First-principles data

r²SCAN molecular dynamics gives the recoil ejection of Ti from the surface of initially bare TiN(100), then modified (N replaced by 3 Cl: 2.8 per nm²) (kick along the outward normal to the Ti atom, which has 1 Ti-N and 4 Ti-Cl bonds to the surface and lies 0.48 Å below the highest atom, 0.71 nm² cell at 0 K, one trajectory after a recoil of 9.7 eV) a magnetic moment within the Ti's atomic spheres (at 83.67 fs) of 2.30 μB, a magnetic moment within the Ti's atomic spheres (at 106.13 fs) of 2.43 μB, a magnetic moment within the Ti's atomic spheres (at 131.39 fs) of 2.42 μB and a magnetic moment within the Ti's atomic spheres (at 159.46 fs) of 2.42 μB.